Simulation summary

When Ni on the Ir site (Ni_{Ir}) (site 4 of 5) in Ir12Fe3Mo (space group P4/mmm) (8.33% Ni doping) is calculated with DFT (PBEsol) (remark: not the ground state), the lattice constant a is 3.774 angstrom, the lattice parameter c is 15.15 angstrom, the ⟨dNN⟩ (dopant site, 12-fold coordination) is 2.664 angstrom and the ΔV_atom/V_atom is -1.452 %.
When IrMgP (space group Pnma) is calculated with r2SCAN meta-GGA, the lattice constant a is 6.391 angstrom, the b is 3.879 angstrom and the lattice parameter c is 7.166 angstrom.